Simulation summary

Compound & Space group & Functional & Result & experiment \\
\hline
ScRhO3 & P21/c & r2SCAN meta-GGA & hole effective mass mh* at 5° from [100] 1.6 m_e; hole effective mass along b 2.9 m_e; valence-band hole effective mass at an angle of 5° to the reciprocal axis c* 3.7 m_e & - \\
monoclinic KSe3 & C2 & r2SCAN+rVV10 & mh* along a 0.54 m_e; hole effective mass along b 0.89 m_e; out-of-plane hole effective mass (⊥ ab) 1.9 m_e & - \\
triclinic C19H15ClN2O & P-1 & r2SCAN+rVV10 & hole mass 17° off [10−1] 6.7 m_e; hole mass mh at 12° off the b-axis 29 m_e & - \\
triclinic BaSrSi4O4N4 & P1 & r2SCAN meta-GGA & hole mass 4° off [011] 2.0 m_e; [01−1] hole mass 3.4 m_e; hole mass 4° off the bc-plane normal 15 m_e & - \\
monoclinic Ba2LaInTe4 & P2/m & r2SCAN+rVV10 & valence-band hole effective mass at an angle of 4° to the reciprocal axis c* 0.31 m_e; hole effective mass along b 0.37 m_e; hole effective mass mh* at 4° from [100] 0.90 m_e & - \\
orthorhombic Ba3BP3O12 & Ibca & r2SCAN meta-GGA & hole effective mass along b 5.1 m_e; mh* along a 23 m_e & - \\
hexagonal Mg7Si2O8(OH)6 & P63 & r2SCAN meta-GGA & hole effective mass in the ab plane 12 m_e & - \\
monoclinic C10H16Cl2N4 & C2/c & r2SCAN+rVV10 & hole effective mass along b 1.3 m_e; hole effective mass mh* at 5° from [100] 12 m_e; valence-band hole effective mass at an angle of 5° to the reciprocal axis c* 47 m_e & - \\
hexagonal CaMnOS & P63mc & r2SCAN meta-GGA & hole effective mass in the ab plane 7.2 m_e; hole effective mass along [001] 8.3 m_e & - \\
monoclinic SrCa2PbSe4 & P2/m & r2SCAN+rVV10 & hole mass 9° off [101] 0.47 m_e; hole effective mass along b 0.94 m_e; hole mass 9° off [10−1] 5.8 m_e & - \\
tetragonal cadmium(II) sulfide (CdS) & I4/m & r2SCAN+rVV10 & hole effective mass in the ab plane 2.7 m_e; hole effective mass along [001] 0.35 m_e & CdS (P63mc): hole mass 0.68 m_e (in the basal plane); CdS (wurtzite, P63mc): hole mass 0.81 m_e (along c, B valence band) \\
tetragonal Sr2OSe & P4/nmm & r2SCAN+rVV10 & hole effective mass in the ab plane 6.4 m_e; hole effective mass along [001] 0.41 m_e & - \\
rhombohedral CsHg2UI6 & R-3 & r2SCAN+U & hole effective mass in the ab plane 3.7 m_e; hole effective mass along [001] 3.2 m_e & - \\
rhombohedral K2NiP2O6 & R-3m & r2SCAN+U & hole effective mass in the ab plane 9.3 m_e; hole effective mass along [001] 0.96 m_e & - \\
rhombohedral Na2BaSr2Sn2 & R-3m & r2SCAN meta-GGA & hole effective mass in the ab plane 0.84 m_e; hole effective mass along [001] 0.90 m_e & - \\
monoclinic C4SBr4 & Pc & r2SCAN+rVV10 & hole effective mass along b 2.2 m_e; hole mass 7° off the bc-plane normal 39 m_e & - \\